{"formula": "m-hafnium(IV) oxide", "case": "Ta(Hf) center, under the most favorable growth conditions for the defect", "xc": "r²SCAN with HSE06 band edges", "formation energy in the +1 charge state with the Fermi level at the valence band maximum [eV]": -3.82, "formation energy in the 0 charge state with the Fermi level at the valence band maximum [eV]": 0.73, "formation energy in the -1 charge state with the Fermi level at the valence band maximum [eV]": 5.75, "formation energy in the -2 charge state with the Fermi level at the valence band maximum [eV]": 11.42, "formation energy in the -3 charge state with the Fermi level at the valence band maximum [eV]": 17.29}